DFT results

When a Cl_O center (next to 1 Ge and 2 Ti) in orthorhombic TiGeO4 (Pmmm, No. 47) (sublattice concentration 1/24) is calculated with PBEsol (remark: doubtful: the moment doesn't fit the electron count, so bands are partly filled on this k-mesh), the net spin magnetization integrated over the cell is 0.875 μ_B and the largest local spin magnetic moment μ_spin is 0.293 μ_B.

We ran r2SCAN on a neutral Au-on-Ge antisite in SrAu3Ge (C2/m) (30-atom cell, from the pure elements) and found that its formation energy E_f is 0.38 eV.

We ran PBEsol on a B_Ge center (site 2 of 4) in orthorhombic SnGe5 (C2221, No. 20) (sublattice concentration 1/20) (remark: doubtful: it relaxed to a cell whose proportions differ from the given one's by over 8%) and found that its density of states N(E) averaged over approximately EF ± 0.4 eV is 0.164 states/eV per atom.

When tetragonal MnPtCu2 (I4/mmm, No. 139) is calculated with HSE06 (remark: doubtful: it includes the strain energy of another functional's geometry), the E_f is -0.36 eV/atom.